Simulation summary

Within HSE06 hybrid DFT, a Mg–vacancy defect pair (MgAl–VAl) in sapphire (aluminum(III) oxide) (charge-state-specific ground-state geometry) (remark: the pair may not be bound; the supercell may bias an open shell's anisotropy; not checked against measurements) is found to have a lowest of the three principal elastic dipole components, charge -3, Fermi level pinned to the VBM (positive = lattice dilation) of 7.3 eV, an intermediate principal value of the force dipole tensor (elastic dipole, positive for dilation of the crystal) in the -3 charge state, E_F at the valence band top of 22.7 eV and a maximum eigenvalue of the elastic dipole tensor P_ij for q = -3 and E_F = E_VBM (positive = expansive) of 26.3 eV.
Within r2SCAN meta-GGA, Mg at an Ru site in a-Ru72B28 (mean across local environments, one per site) (remark: not checked against measurements; a learned potential made the glass) is found to have an E_sub with μ_Mg and μ_Ru set to the bulk elements of -0.14 eV.